DFT results

| crystal | case | functional | remark | result |
|---|---|---|---|---|
| amorphous InGaZnO4 | O atom (bonded to 1 In and 3 Zn; 3.91 Å from the defect) at interstitial H (charge -1; as a hydroxyl; nearest metals Zn at 2.2 Å, Zn at 2.3 Å, Ga at 2.4 Å, In at 2.7 Å and In at 3.0 Å) | HSE06 on r2SCAN geometries | such values missed their lab check; a learned potential made the glass; it may ionize in a larger cell; metals trap two of the electrons, and in HSE06 such forms are almost never as stable as charge +1; includes a lasting rearrangement of the glass | electric quadrupole coupling constant C_Q of the O-17 nucleus -3.95 MHz |
| amorphous In-Ga oxide (In:Ga = 1:1) | O atom (bonded to 1 In and 3 Ga; 2.93 Å from the defect) at an O vacancy holding one H (charge -1; as H on metal; the missing O was bonded to 1 In and 2 Ga; nearest metals In at 1.5 Å, Ga at 1.7 Å, Ga at 2.7 Å, Ga at 3.5 Å and In at 3.7 Å) | HSE06 on r2SCAN geometries | such values missed their lab check; a learned potential made the glass; metals trap two of the electrons, and in HSE06 such forms are almost never as stable as charge +1 | electric quadrupole coupling constant C_Q of the O-17 nucleus 2.46 MHz |
| amorphous In-Ga-Zn oxide (In:Ga:Zn = 1:1:2) | O atom (bonded to 2 In, 1 Ga and 1 Zn at 1.90 to 2.27 Å), defect-free, quenched sample 5 | HSE06 on r2SCAN geometries | such values missed their lab check; a learned potential made the glass | electric quadrupole coupling constant C_Q of the O-17 nucleus 2.91 MHz |
| amorphous GaZnO_x (Ga/Zn = 1/2) | O atom (bonded to 1 Ga and 3 Zn; 2.76 Å from the defect) at an O vacancy holding one H (charge -1; as H on metal; the missing O was bonded to 2 Ga and 1 Zn; nearest metals Zn at 1.6 Å, Ga at 1.8 Å, Zn at 3.0 Å, Ga at 3.2 Å and Zn at 3.3 Å) | DFT (r2SCAN) | such values missed their lab check; a learned potential made the glass; metals trap two of the electrons, and in HSE06 such forms are almost never as stable as charge +1 | electric quadrupole coupling constant C_Q of the O-17 nucleus -2.92 MHz; EFG asymmetry parameter η 0.86 |
| amorphous In$_2$O$_3$ | O atom (bonded to 4 In; 3.01 Å from the defect) at interstitial H (charge +1; as a hydroxyl; nearest metals In at 2.6 Å, In at 2.6 Å, In at 2.7 Å, In at 3.1 Å and In at 3.3 Å) | HSE06 on r2SCAN geometries | such values missed their lab check; a learned potential made the glass | electric quadrupole coupling constant C_Q of the O-17 nucleus -3.34 MHz |
| amorphous In-Ga-Zn oxide (In:Ga:Zn = 5:1:3) | O atom (bonded to 1 Ga and 2 Zn at 1.82 to 1.95 Å), defect-free, quenched sample 3 | LAK on r2SCAN geometries | such values missed their lab check; a learned potential made the glass | electric quadrupole coupling constant C_Q of the O-17 nucleus -3.00 MHz |
| amorphous mixed oxide of indium, gallium and zinc in the atomic proportions 2:1:1 | O atom (bonded to 2 In and 1 Ga; 2.92 Å from the defect) at interstitial H (charge +1; as a hydroxyl; nearest metals In at 2.4 Å, In at 2.5 Å, Ga at 2.6 Å, In at 2.8 Å and In at 3.0 Å) | HSE06 on r2SCAN geometries | such values missed their lab check; a learned potential made the glass | electric quadrupole coupling constant C_Q of the O-17 nucleus 4.02 MHz |
| amorphous mixed oxide of indium, gallium and zinc in the atomic proportions 1:1:4 | O atom (neighbours Zn at 1.94 Å (which has 4 O), Zn at 2.07 Å (4 O), Zn at 2.10 Å (4 O), In at 2.18 Å (4 O); 1.91 Å from the defect) at an O vacancy holding one H (charge -1; as H on metal; the missing O was bonded to 4 Zn; nearest metals Zn at 1.9 Å, Zn at 2.1 Å, Zn at 2.1 Å, Zn at 2.8 Å and Zn at 3.0 Å) | DFT (r2SCAN) | such values missed their lab check; a learned potential made the glass; it may ionize in a larger cell; metals trap two of the electrons, and in HSE06 such forms are almost never as stable as charge +1; the sign means little, as η is near 1 | electric quadrupole coupling constant C_Q of the O-17 nucleus -3.15 MHz; EFG asymmetry parameter η 0.96 |
| amorphous mixed oxide of indium, gallium and zinc in the atomic proportions 4:1:1 | O atom (bonded to 3 In; to 3 In and 1 Ga without the defect; 2.91 Å from the defect) at an O vacancy (charge +2; the missing O was bonded to 3 In and 1 Zn; nearest metals In at 2.3 Å, In at 2.4 Å, In at 2.4 Å, Zn at 2.7 Å and Ga at 3.6 Å) | DFT (r2SCAN) | such values missed their lab check; a learned potential made the glass; includes a lasting rearrangement of the glass | electric quadrupole coupling constant C_Q of the O-17 nucleus 4.82 MHz; EFG asymmetry parameter η 0.47 |
| amorphous mixed oxide of indium, gallium and zinc in the atomic proportions 5:1:6 | O atom (bonded to 2 In and 2 Zn; 3.75 Å from the defect) at an O vacancy (charge +2; the missing O was bonded to 2 In and 2 Zn; nearest metals Zn at 2.0 Å, Zn at 2.4 Å, In at 2.4 Å, In at 2.7 Å and Zn at 3.0 Å) | HSE06 on r2SCAN geometries | such values missed their lab check; a learned potential made the glass | electric quadrupole coupling constant C_Q of the O-17 nucleus 3.01 MHz |
| amorphous mixed oxide of indium, gallium and zinc in the atomic proportions 3:1:2 | O atom (bonded to 2 In and 2 Zn at 1.98 to 2.18 Å), pristine structure from quench run 2 | r2SCAN with semicore states | such values missed their lab check; a learned potential made the glass | electric quadrupole coupling constant C_Q of the O-17 nucleus 2.51 MHz |
| amorphous InZnO_x (In/Zn = 1/5) | O atom (neighbours Zn at 1.84 Å (which has 3 O), Zn at 1.96 Å (4 O), Zn at 1.99 Å (3 O), Zn at 2.03 Å (4 O); 1.88 Å from the defect) at an O vacancy (charge 0; the missing O was bonded to 1 In and 4 Zn; nearest metals Zn at 1.7 Å, Zn at 1.7 Å, In at 2.3 Å, Zn at 2.3 Å and Zn at 2.4 Å) | HSE06 on r2SCAN geometries | such values missed their lab check; a learned potential made the glass; it may ionize in a larger cell | electric quadrupole coupling constant C_Q of the O-17 nucleus -2.80 MHz; EFG asymmetry parameter η 0.36 |
| amorphous mixed oxide of indium, gallium and zinc in the atomic proportions 1:3:6 | O atom (bonded to 4 Zn; 3.39 Å from the defect) at interstitial H (charge -1; as H on metal; nearest metals Zn at 1.7 Å, Zn at 1.7 Å, Zn at 2.9 Å, Ga at 3.0 Å and Zn at 3.3 Å) | LAK on r2SCAN geometries | such values missed their lab check; a learned potential made the glass; usually not the lowest form at this charge; includes a lasting rearrangement of the glass | electric quadrupole coupling constant C_Q of the O-17 nucleus 1.81 MHz |
| amorphous In-Ga oxide (In:Ga = 3:1) | O atom (bonded to 2 In and 1 Ga; 3.58 Å from the defect) at interstitial H (charge -1; as a hydroxyl; nearest metals In at 2.6 Å, In at 2.8 Å, In at 2.8 Å, In at 2.9 Å and Ga at 3.0 Å) | DFT (r2SCAN) | such values missed their lab check; a learned potential made the glass; the structure isn't a minimum in HSE06; it may ionize in a larger cell; metals trap two of the electrons, and in HSE06 such forms are almost never as stable as charge +1; includes a lasting rearrangement of the glass | electric quadrupole coupling constant C_Q of the O-17 nucleus 5.37 MHz; EFG asymmetry parameter η 0.59 |
| amorphous In-Zn oxide (In:Zn = 5:1) | O atom (bonded to 4 In; 3.28 Å from the defect) at interstitial H (charge +1; as a hydroxyl; nearest metals In at 2.6 Å, In at 2.7 Å, In at 2.7 Å, In at 2.8 Å and In at 3.0 Å) | DFT (r2SCAN) | such values missed their lab check; a learned potential made the glass | electric quadrupole coupling constant C_Q of the O-17 nucleus 1.56 MHz; EFG asymmetry parameter η 0.45 |
| amorphous mixed oxide of indium, gallium and zinc in the atomic proportions 1:3:2 | O atom (bonded to 1 In and 3 Ga; to 3 Ga without the defect; 2.65 Å from the defect) at an O vacancy (charge 0; the missing O was bonded to 2 In and 1 Ga; nearest metals In at 1.6 Å, Ga at 1.9 Å, In at 2.0 Å, Ga at 3.2 Å and Ga at 3.2 Å) | LAK on r2SCAN geometries | such values missed their lab check; a learned potential made the glass | electric quadrupole coupling constant C_Q of the O-17 nucleus 3.75 MHz |
| amorphous mixed oxide of indium, gallium and zinc in the atomic proportions 3:1:1 | O atom (bonded to 2 In and 1 Ga; to 3 In and 1 Ga without the defect; 2.41 Å from the defect) at an O vacancy (charge +2; the missing O was bonded to 4 In; nearest metals In at 2.4 Å, Ga at 2.4 Å, In at 2.6 Å, In at 2.7 Å and In at 2.7 Å) | LAK on r2SCAN geometries | such values missed their lab check; a learned potential made the glass; the structure isn't a minimum in HSE06 | electric quadrupole coupling constant C_Q of the O-17 nucleus 1.15 MHz |
| amorphous mixed oxide of indium, gallium and zinc in the atomic proportions 1:4:1 | O atom (bonded to 2 Ga and 1 Zn; 3.31 Å from the defect) at an O vacancy holding two H (charge +2; as one H on metal and a hydroxyl; the missing O was bonded to 3 Ga; nearest metals Ga at 1.8 Å, Ga at 2.4 Å, Ga at 2.8 Å, Ga at 2.9 Å and Ga at 3.1 Å) | LAK on r2SCAN geometries | such values missed their lab check; a learned potential made the glass | electric quadrupole coupling constant C_Q of the O-17 nucleus 4.37 MHz |
| amorphous InZnO_x (In/Zn = 1/2) | O atom (bonded to 1 In and 3 Zn; 2.99 Å from the defect) at an O vacancy holding one H (charge -1; as H on metal; the missing O was bonded to 4 In; nearest metals In at 1.9 Å, In at 2.2 Å, In at 2.3 Å, In at 2.7 Å and Zn at 2.9 Å) | DFT (r2SCAN) | such values missed their lab check; a learned potential made the glass; it may ionize in a larger cell; metals trap two of the electrons, and in HSE06 such forms are almost never as stable as charge +1 | electric quadrupole coupling constant C_Q of the O-17 nucleus -3.14 MHz; EFG asymmetry parameter η 0.63 |
| amorphous In-Ga-Zn oxide (In:Ga:Zn = 2:1:2) | O atom (bonded to 3 In and 1 Zn; 2.70 Å from the defect) at interstitial H (charge -1; as H on metal; nearest metals Zn at 1.7 Å, In at 1.8 Å, In at 2.4 Å, In at 3.1 Å and Zn at 3.6 Å) | DFT (r2SCAN) | such values missed their lab check; a learned potential made the glass; usually not the lowest form at this charge | electric quadrupole coupling constant C_Q of the O-17 nucleus -1.85 MHz; EFG asymmetry parameter η 0.58 |
| amorphous InZnO_x (In/Zn = 2/1) | O atom (bonded to 2 In and 2 Zn; 3.98 Å from the defect) at an O vacancy holding two H (charge +2; as one H on metal and a hydroxyl; the missing O was bonded to 4 In; nearest metals In at 2.1 Å, In at 2.2 Å, In at 2.7 Å, In at 3.1 Å and In at 3.5 Å) | LAK on r2SCAN geometries | such values missed their lab check; a learned potential made the glass | electric quadrupole coupling constant C_Q of the O-17 nucleus -3.22 MHz |